First-principles data

Formula	System	Functional	Remark	Result
hcp-Ru STGB (10-12)[1-210] with Ta solute	areal solute density 1/0.69 nm⁻²	r2SCAN	this method missed its lab check	segregation energy at the most stable site, relative to a substitutional site in bulk Ru (negative = favorable segregation) -0.51 eV
W(110) (clean surface)	reaction Ru(tmm)(CO)3 → C7H5O3Ru* + H* (by C-H scission; Ru(tmm)(CO)3 = tricarbonyl(trimethylenemethane)ruthenium), 1.13 nm² supercell	optB88-vdW//r2SCAN+rVV10	not checked against measurements	reaction energy with the products still adsorbed, referenced to the separated reactants -5.52 eV
Ni substituting for one Si atom at a depth of 1.5 Å in Si-terminated IrSi(011)	c > a > b cell setting	RPBE on rescaled rev-vdW-DF2 geometries	the same calculation in rev-vdW-DF2 missed its lab check on pure metals	formation energy of substitutional Ni with respect to elemental solid Si and ferromagnetic bulk Ni 2.28 eV; energy of segregation from the corresponding site 4.5 Å deep to this site (negative if favorable) -0.41 eV
single Bi atom on freestanding h-BN monolayer with a 21.8° tilt grain boundary of pentagon-heptagon (5-7) pairs containing B-B bonds	adsorbed from above, 96-atom sheet supercell	r2SCAN+rVV10	the cell has a second, opposite boundary	E_HOMO vs. vacuum level on the side with the atom -4.94 eV; energy of the lowest unoccupied state referenced to the atom-side vacuum level -3.22 eV
non-crystalline In–Ga–Zn oxide with [In]:[Ga]:[Zn] = 2:1:2	Zn atom (bonded to 4 O; 3.61 Å from the defect) at interstitial H (charge +1; as a hydroxyl; nearest metals Ga at 2.3 Å, Ga at 2.5 Å, Zn at 2.7 Å, Ga at 3.3 Å and In at 3.3 Å)	r2SCAN	not checked against measurements; a learned potential made the glass; includes a lasting rearrangement of the glass; without the cell's charged background, about 0.2 eV higher per unit of positive charge; with the core hole its sign may differ	initial-state Zn 1s core-level shift (CLS) from the mean Zn binding energy in the defect-free film 0.02 eV; initial-state Zn 1s core-level binding energy shift relative to the same atom in the defect-free structure 0.12 eV
amorphous Ga2O3	O atom (bonded to 3 Ga at 1.86 to 2.02 Å), pristine, quenched model 1	LAK on r2SCAN geometries	such values missed their lab check; a learned potential made the glass	NQCC C_Q for ¹⁷O 4.08 MHz
gaseous SiCl3CH3	-	PBE0-D3(BJ)	-	d(C-H) 1.09 Å; d(Si-C) 1.84 Å; d(Si-Cl) 2.04 Å
a free-standing (100) film of 12 cation layers cut from antipolar orthorhombic (Pbca) HfO2	indexed on a 10.0 × 5.2 × 5.0 Å cell, bare	r2SCAN+rVV10	the same calculation in HSE06 missed its lab check; the k-mesh can miss a band edge	bulk-referenced ionization potential (average of the two surfaces) 7.93 eV